BaSr₂NiS₂O₂ in No. 1 by vdW-DF-cx (remark: doubtful: it includes the strain energy of another functional's geometry) => formation energy referenced to the C2/c phases of BaSr₂NiO₄ and BaSr₂NiS₄ 93.44 meV/atom